Computed values

CuAu-ordered InGaP2, in the unit cell of InAlP2 | PBE+D3 | hole effective mass (harmonic mean over directions) 0.148 m_0
Pb2TiSnO6 [I4/m, No. 87] | LDA (remark: doubtful) | hole effective mass (harmonic mean over directions) 0.583 m_0
HfTi3O8 [Cmmm, No. 65], (010) in-plane biaxial strain of +3% | PBE | hole effective mass (harmonic mean over directions) 2.553 m_0 | energy relative to the unstrained structure 32.58 meV per atom | average in-plane stress (tensile positive) 14.93 GPa
In2AlGaSSe3 [P3m1, No. 156], -0.8% uniaxial deformation along [1-100] | LDA | hole effective mass (harmonic mean over directions) 0.210 m_0
lonsdaleite (carbon), (0001) in-plane biaxial strain of +2% | PBE | hole effective mass (harmonic mean over directions) 0.458 m_0 | energy relative to the unstrained structure 16.68 meV per atom | average in-plane stress (tensile positive) 23.39 GPa [experiment: unstrained C (diamond, Fd-3m): hole mass 1.1 m_e (300 K)]
BaSnF4 [P4/nmm] | PBE+D3(BJ) (remark: doubtful) | hole effective mass (harmonic mean over directions) 2.150 m_0
Ba3ZrTi2O9 [P4/mmm, No. 123], ε_biax = +3% in the (100) plane, all other strains zero | PBEsol (remark: doubtful) | hole effective mass (harmonic mean over directions) 1.347 m_0 | energy relative to the unstrained structure 28.10 meV per atom
SbSI [Pnma], +3% shear strain between [010] and [100] | PBE+D3(BJ) | hole effective mass (harmonic mean over directions) 0.483 m_0 | energy relative to the unstrained structure 0.889 meV per atom | shearing stress 0.332 GPa
ScPb2NbO6 [Pmm2, No. 25], (010) in-plane biaxial strain of -3% | r2SCAN | hole effective mass (harmonic mean over directions) 0.534 m_0
Cs2MnSnTe4 [Fddd, No. 70], +2.4% uniaxial deformation along [010] | BLYP | hole effective mass (harmonic mean over directions) 0.314 m_0 | largest local spin magnetic moment μ_spin 4.566 μ_B | energy relative to the unstrained structure 0.927 meV per atom | applied uniaxial stress (σ > 0 for tension) 0.259 GPa
In3Ga3S2Se4 [Cm, No. 8] | r²SCAN+D3(BJ) | hole effective mass (harmonic mean over directions) 0.342 m_0
GaAlAsSb [R3m, No. 160] | PW91 (remark: doubtful: the gap is so narrow that the bands may be inverted) | hole effective mass (harmonic mean over directions) 0.084 m_0
defect chalcopyrite HgGa2Se4 [I-4], +1.5% uniaxial strain along [001] | MS2 | hole effective mass (harmonic mean over directions) 0.272 m_0
PbSiP2 [R3m, No. 160] | GLLB-SC (remark: doubtful) | hole effective mass (harmonic mean over directions) 0.480 m_0
Sr2HfZrO6 [P21/c, No. 14], (001) in-plane biaxial strain of +2.4% | PBEsol (remark: doubtful) | hole effective mass (harmonic mean over directions) 8.885 m_0
Hf3TiS8 [Pmm2, No. 25] | PBE | hole effective mass (harmonic mean over directions) 0.415 m_0 | Voigt–Reuss–Hill shear modulus 10.04 GPa | Hill Young's modulus EH 24.71 GPa | isotropic Poisson ratio (VRH) 0.230 | longitudinal wave velocity of the polycrystalline aggregate 2.557 km/s
Ge2SiN4 [Pm, No. 6], uniaxially strained by +2% along [010], zero transverse strain | LDA (remark: doubtful) | hole effective mass (harmonic mean over directions) 1.229 m_0 | energy relative to the unstrained structure 6.326 meV per atom
zircon-type BNbO4, shear strain of +4.5% between the [110] and [001] directions | PBEsol (remark: doubtful: the k-points may have missed a band edge, or a crossing of bands) | hole effective mass (harmonic mean over directions) 1.956 m_0
Ge4SSe3 [Pmc21, No. 26], -2% uniaxial deformation along [100] | rev-vdW-DF2 | hole effective mass (harmonic mean over directions) 0.391 m_0 | energy relative to the unstrained structure 1.470 meV per atom | applied uniaxial stress (σ > 0 for tension) -1.074 GPa
Ga2BiSe4 [P4/nnc, No. 126] | MS2 | hole effective mass (harmonic mean over directions) 0.870 m_0
CdZnTe2 [P-4m2], -2% biaxial strain in the (001) plane | PBE | hole effective mass (harmonic mean over directions) 0.152 m_0 | energy relative to the unstrained structure 4.324 meV per atom | average in-plane stress (tensile positive) -1.020 GPa
silica (SiO2) [P6422, No. 181], uniaxially strained by +4.5% along [1-100], zero transverse strain | GLLB-SC (remark: doubtful) | hole effective mass (harmonic mean over directions) 2.930 m_0
Li2InScO4 [P-3m1, No. 164] | PBE (remark: doubtful) | hole effective mass (harmonic mean over directions) 1.523 m_0
Ga4PAs3 [P3m1, No. 156], external pressure of 3 GPa | PBE | hole effective mass (harmonic mean over directions) 0.131 m_0
WMoS2Se2 [P-6m2] | LDA | hole effective mass (harmonic mean over directions) 0.758 m_0
KLaTi2O6 [Amm2] | mBJ (remark: doubtful) | hole effective mass (harmonic mean over directions) 1.504 m_0
cubic perovskite CaSnO3 [Pm-3m] | PBEsol (remark: doubtful) | hole effective mass (harmonic mean over directions) 0.990 m_0
sodium octafluoroprotactinate(V) (Na3PaF8) [I4/mmm, No. 139], uniaxially strained by +2.4% along [001], zero transverse strain | r²SCAN+rVV10 (remark: doubtful) | hole effective mass (harmonic mean over directions) 2.884 m_0
Mg2Zn3O5 [Cm], +1.2% biaxial strain in the (001) plane | PBEsol (remark: doubtful) | hole effective mass (harmonic mean over directions) 0.748 m_0
MgCd2SSe2 [Imm2, No. 44] | LDA (remark: doubtful) | hole effective mass (harmonic mean over directions) 0.274 m_0
Sn4S7Se [P3m1, No. 156], +4.5% uniaxial deformation along [0001] | r²SCAN+D3(BJ) | hole effective mass (harmonic mean over directions) 0.527 m_0
NaLiAl2O4 [Pc, No. 7] | TPSS | hole effective mass (harmonic mean over directions) 2.977 m_0